Task: estimate the DFT-r2SCAN result for CoFeSe4 (P21/c).
Answer: formation energy -0.3 eV/atom

Task: estimate the DFT-r2SCAN result for SnPu3Na3S8 (R-3m, No. 166).
Answer: formation energy -1.6 eV/atom

Task: estimate the r²SCAN+rVV10 result for C14H18N12NiO8 (P-1, No. 2).
Answer: formation energy -0.3 eV/atom

Task: estimate the DFT-r2SCAN result for Ga5Ir3Ca2 (Ibam, No. 72).
Answer: formation energy -0.7 eV/atom

Task: estimate the DFT-r2SCAN result for GaZnLa4O (Cmcm, No. 63).
Answer: formation energy -1.1 eV/atom

Task: estimate the DFT-r2SCAN result for Bi2AgLiS4 (P2/m, No. 10).
Answer: formation energy -0.6 eV/atom

Q: What does DFT-r2SCAN give for Ni6InAs (P4/mmm)?
A: The formation energy is -0.1 eV/atom.

Q: What does DFT-r2SCAN give for Pu2N2Te (I4/mmm)?
A: The formation energy is -1.6 eV/atom.

Q: What does DFT-r2SCAN give for IrGdH6 (R-3m, No. 166)?
A: The formation energy is -0.5 eV/atom.

Q: What does r²SCAN+rVV10 give for YCa6Se8 (Fm-3m, No. 225)?
A: The formation energy is -2.2 eV/atom.

Task: estimate the DFT-r2SCAN result for Zn17MnZr (R3m, No. 160).
Answer: formation energy -0.1 eV/atom

Q: What does DFT-r2SCAN give for Ga2Pt3Sb (Cmcm, No. 63)?
A: The formation energy is -0.6 eV/atom.